{"compound": "β-Si3N4(0001) with 6.0 NH2/nm² and 6.0 NH/nm²", "system": "band of the N-H stretch of hydrogen-bonded NH2 bonded to Si (the lower in wavenumber of 2 such; one mode per cell) at the reacting site after the step N-Hf(NH2)(NMe2)2* + NH3 → N-Hf(NH2)2(NMe2)* + HNMe2 (earlier: Hf(NMe2)4 binds at N-H and loses NMe2 as HNMe2, then NH3 replaces the grafted group's NMe2 with NH2, releasing HNMe2), simulation cell of 1.5 nm²", "method": "r²SCAN+rVV10", "remark": "the product may have lower forms", "bond length averaged over the stretching bonds [Å]": 1.020, "axial component of the bond's Cartesian interatomic force constant [eV/Å²]": 38.1, "H···N H-bond distance [Å]": 2.15}
{"compound": "OH-terminated α-cristobalite SiO2(101) with 4.9 single Si-OH groups per nm²", "system": "band of the O-H stretch of OH bonded to Hf (one mode per cell) at the reacting site before the step O-HfCl2(OH)* + H2O → O-HfCl(OH)2* + HCl (earlier: HfCl4 binds at O-H and loses Cl as HCl, then H2O replaces the grafted group's Cl with OH, releasing HCl), simulation cell of 1.6 nm²", "method": "rev-vdW-DF2", "bond length averaged over the stretching bonds [Å]": 0.973}
{"compound": "otherwise H-terminated Si(110)", "system": "band of the Si-Cl stretch of Cl bonded to Si (one mode per cell) at the reacting site after the step SnCl4(g) → SnCl3* + Cl* (at two bonded surface atoms (bare Si and bare Si)), simulation cell of 1.3 nm²", "method": "r²SCAN+rVV10", "remark": "the product may have lower forms", "bond length averaged over the stretching bonds [Å]": 2.077, "axial component of the bond's Cartesian interatomic force constant [eV/Å²]": 13.4}
{"compound": "OH-terminated amorphous InGaZnO4 (6.9 OH nm⁻²)", "system": "band of the antisymmetric C-H stretch of CH3 bonded to Si (6 modes per cell) at the reacting site after the step O-H* + SiMe3(NMe2) → O-SiMe3* + HNMe2, simulation cell of 1.2 nm²", "method": "r²SCAN+rVV10", "remark": "one small patch, and a learned potential made the glass; the product may have lower forms", "bond length averaged over the stretching bonds [Å]": 1.095, "axial component of the bond's Cartesian interatomic force constant [eV/Å²]": 29.8}
{"compound": "OH-terminated amorphous HfO2 (6.7 OH nm⁻²)", "system": "band of the Hf-Cl stretch of Cl bonded to Hf (mixed with the antisymmetric Hf-O stretch of OH bonded to two Hf; 2 modes per cell) at the reacting site before the step O-HfCl3* + H2O → O-HfCl2(OH)* + HCl (earlier: HfCl4 binds at O-H and loses Cl as HCl), simulation cell of 1.2 nm²", "method": "r²SCAN+rVV10", "remark": "one small patch, and a learned potential made the glass", "bond length averaged over the stretching bonds [Å]": 2.351, "axial component of the bond's Cartesian interatomic force constant [eV/Å²]": 13.4}
{"compound": "Ru(0001), with a quarter layer of O in hcp hollows (2×2)", "system": "band of the C-H stretch of CH3 bonded to N (the 4th highest in wavenumber of 4 such; one mode per cell) at the reacting site after the step Hf(NMe2)4 → Hf(NMe2)3* + NMe2*, 1.0 nm² cell", "method": "rev-vdW-DF2", "remark": "the product may have lower forms", "bond length averaged over the stretching bonds [Å]": 1.129}
{"compound": "clean Mo(110)", "system": "band of the symmetric Mo-Si stretch of SiH bonded to three Mo (one mode per cell) at the reacting site after the step SiH4 → SiH3* + H*, simulation cell of 1.1 nm²", "method": "rev-vdW-DF2", "remark": "the product may have lower forms", "bond length averaged over the stretching bonds [Å]": 2.547}
{"compound": "hydroxylated α-Al2O3(0001) with a bridging OH density of 15.3 nm⁻²", "system": "band of the antisymmetric Al-O stretch of O bonded to three Al (one mode per cell) at the reacting site after the step O-SiMe3* + AlMe3 → O-AlMe2* + SiMe4 (earlier: SiMe3(NMe2) binds at O-H and loses NMe2 as HNMe2), simulation cell of 1.4 nm²", "method": "PBEsol", "remark": "the product may have lower forms", "bond length averaged over the stretching bonds [Å]": 1.797}